DFT results

Q: What does PBEsol give for Zn6SeSTe4 (C2)?
A: The mean distance from Se to its 4 nearest neighbours is 2.479 Å and the mean distance from S to its 4 nearest neighbours is 2.374 Å.

Q: What does r2SCAN give for a slab cut parallel to the (110) plane of GeSe2 (roughly 7 Å in thickness, outermost Se sites occupied by S)?
A: The work function is 5.0 eV.